At the r²SCAN+rVV10 level, the reaction Se-Se + H2O → Se-OH + H-Se of one molecule with one Se-Se bond in As$_{2}$Se$_{3}$ with an amorphous structure (at one 2.46 Å bond picked for a low transition state, with the attacked Se bonded to 1 As and 1 Se, and the leaving Se to 1 As and 1 Se at an angle of 80° to the bond, with the molecule beside it, before it reacts) (remark: a learned potential made the glass) shows a distance between the attacked and leaving Se atoms of 2.45 angstrom, a distance of the molecule's oxygen atom from the attacked selenium atom of 5.00 angstrom, a distance between the attacking molecule's oxygen and the transferring hydrogen of 0.98 angstrom and a r(leaving Se···transferred H) of 4.07 angstrom.